First-principles data

## orthorhombic Al4PAs2Sb (space group Pmm2), +0.5% uniaxial strain along [001]
PBEsol results
lattice constant a: 4.061 Å
lattice constant b: 4.062 Å
lattice constant c: 11.53 Å
density: 3.584 g/cm³
mean distance to the nearest neighbour: 2.467 Å
shortest distance from Al to its first shell of neighbours: 2.413 Å

## LiEu2Ge2 (space group P4/mbm)
PBE+U results
lattice constant a: 7.791 Å
lattice constant c: 4.499 Å